Calculated properties

copper indium diselenide (Pmn21, #31) (+2% biaxial strain in the (010) plane) was studied in DFT (PBE), where its longest distance from Se to its first shell of neighbours equals 2.732 Å and its strain normal to the (010) plane equals -1.549 %.
Within r2SCAN+D3(BJ), ZrSnSe4 (C2/m) (-1% uniaxial strain along [001]) is found to have a longest distance from Se to its first shell of neighbours of 2.751 Å and a mean transverse strain of 0.364 %.
Within DFT (PBE), ordered GeS0.2Se0.2Te0.6 (Cm, #8) (+3% uniaxial strain along [010]) is found to have a longest distance from Se to its first shell of neighbours of 2.730 Å and a mean transverse strain of -0.907 %.
Ag3KSe2 (C2/m, #12) (+0.8% biaxial strain in the (010) plane) was studied in DFT (PBEsol), where its longest distance from Se to its first shell of neighbours equals 2.729 Å and its strain normal to the (010) plane equals -0.563 %.
Within rev-vdW-DF2, α-tin monoselenide (Pnma, #62) (+1.5% uniaxial strain along [100]) is found to have a longest distance from Se to its first shell of neighbours of 2.843 Å and a mean transverse strain of -0.232 %.
Within PBE+D3(BJ), MoReS2Se2 (Pm, #6) (-1.2% biaxial strain in the (001) plane) is found to have a longest distance from Se to its first shell of neighbours of 2.566 Å and a strain normal to the (001) plane of 0.647 %.
As2Se3 (C2/m) (-2% biaxial strain in the (100) plane) was studied in PBE+D3(BJ), where its longest distance from Se to its first shell of neighbours equals 2.940 Å and its strain normal to the (100) plane equals 1.400 %.
Pb2Se4Si (P21/c, #14) (-0.75% biaxial strain in the (001) plane) was studied in DFT (PBEsol), where its longest distance from Se to its first shell of neighbours equals 2.293 Å and its strain normal to the (001) plane equals 0.725 %.
HfSSe (Pm) (-1.5% biaxial strain in the (001) plane) was studied in PBE+D3(BJ), where its longest distance from Se to its first shell of neighbours equals 2.662 Å and its strain normal to the (001) plane equals 0.561 %.
ordered MnGeSe1.5Te0.5 (Pm, #6) (-2.4% uniaxial strain along [100]) was studied in rev-vdW-DF2, where its longest distance from Se to its first shell of neighbours equals 3.030 Å and its mean transverse strain equals 0.600 %.
ordered Pb2ZnSe0.5Te2.5 (Pm, #6) (-1% uniaxial strain along [100]) was studied in DFT (PBE), where its longest distance from Se to its first shell of neighbours equals 3.166 Å and its mean transverse strain equals 0.256 %.
Sn2SSe3 (C2/m) (+1% biaxial strain in the (100) plane) was studied in PBE+D3(BJ), where its longest distance from Se to its first shell of neighbours equals 2.745 Å and its strain normal to the (100) plane equals -1.159 %.